First-principles data

At the PBEsol level, a neutral vacant iridium site (next to 12 Ir) in Ru-Ir compound RuIr3 (No. 123) (Ir-rich limit, 32-atom supercell) shows a formation energy of 1.9 eV. According to PET-OMat-S (machine-learned potential), Be4Sn4P6BiSb (No. 1) has a cell volume per atom of 22 A^3/atom. At the PBEsol level, a neutral Zn interstitial in BaCuZn2 (R-3m) (32-atom cell, from the pure elements) shows a formation energy of 0.2 eV. According to r²SCAN, germanium on the silicon site (site 1 of 2) in calcium lanthanum silver silicide CaLaAgSi3 (No. 69) (1 out of 12) has a N(E) within ~0.4 eV of EF of 0.349 states/eV per atom. According to r²SCAN+SOC, a neutral In vacancy in Mg7In (C2/m) (32-atom cell, In-rich) (remark: doubtful: it includes the strain energy of another functional's geometry) has a formation energy of 1.5 eV. According to SCAN0, AgHg2InSe2S2 (Fmm2) (remark: doubtful: it includes the strain energy of another functional's geometry) has an enthalpy of mixing ΔH_mix from the I-42m end members AgHg2InS4 and AgHg2InSe4 of 4.517 meV atom⁻¹. At the HSE06 level, the Ru-Rh-Al compound RuRhAl2 (No. 225) shows a theoretical band-gap energy of 0.0 eV. According to HSE06, LaCu2Zn10 (P-1) has a N(E) within ~0.4 eV of EF of 0.278 states/eV per atom.